Calculated properties

[r2SCAN] NNbTa (space group Cm): ΔHf = -1.07 eV atom⁻¹
[LAK] ilmenite-type zinc metasilicate, ε_[0001] = +1.2%, uniaxial: calculated minimum direct band gap = 4.984 eV
[r2SCAN] NbW2MoS8 (space group Pmm2), +3.6% shear strain between [001] and [100]: density of states within about 0.4 eV of the Fermi energy = 0.266 states/eV per atom
[r2SCAN+D3(BJ)-ATM] C8H7BrS2 (space group P-1): ΔHf = -0.03 eV atom⁻¹